Calculated properties

Within DFT (r2SCAN), Sc₅CoNi₄ [#123] (remark: doubtful: it includes the strain energy of another functional's geometry) is found to have a formation energy of -0.44 eV per atom.
Within DFT (PBEsol), the Sc₂PtPd (110) surface [#225] (t_film = 11.5 Å) is found to have a work function of 3.66 eV.